Calculations on a Hf monovacancy paired with a S-on-O substitution in monoclinic HfO<sub>2</sub> (charge -1, spin 1/2, on the O site with 3 Hf at a mean 2.08 Å, about C1 symmetry, nucleus: O with 2 Hf at 1.96 to 1.98 Å, 2.37 Å from the atom with the most spin) with DFT-HSE06 (remark: this charge is never the stable one) yield a Fermi contact hyperfine coupling a<sub>iso</sub> of ¹⁷O of -77.7 MHz, an anisotropic ¹⁷O hyperfine coupling constant b (A∥ = a + 2b) of -30.0 MHz, a ¹⁷O nuclear quadrupole coupling e²Qq/h of -1.93 MHz, a η<sub>Q</sub> of 0.35, a Voronoi spin population of the atom of 0.184 electrons and a PAW-sphere s spin population of the atom of 0.010 electrons.